Calculated properties

Calculations on an O vacancy near the interface of orthorhombic Hf0.5Zr0.5O2(100) on amorphous SiO2 (1.8 Å into the amorphous SiO2 from interface 1, total charge 0, reaction: Si-Si + HF → Si-F + H-Si) with r2SCAN+rVV10 (remark: one path at one site in one model; an end point may not be fully relaxed; may include a change elsewhere in the stack; the path dips below its end; the products have a lower arrangement; not checked against measurements) yield a final-state energy, EFS, with the bare neutral site and HF in the gas phase as the energy zero of -0.74 eV.